DFT results

MgZrN$_2$ (space group I4$_1$/amd, No. 141) by evGW0 from r2SCAN => smallest direct gap from eigenvalue self-consistent GW0 1.73 eV